Simulation summary

crystal & space group & theory & lattice constant a [Å] & lattice constant c [Å] & density [g/cm³] & mean distance to the nearest neighbour [Å] & shortest distance from Mn to its first shell of neighbours [Å] & longest distance from Mn to its first shell of neighbours [Å] \\
\hline
rhombohedral ordered MnS$_{0.5}$Se$_{0.5}$ & R$\bar{3}$m & DFT (PBEsol) & 3.658 & 17.69 & 5.367 & 2.537 & 2.496 & 2.661 \\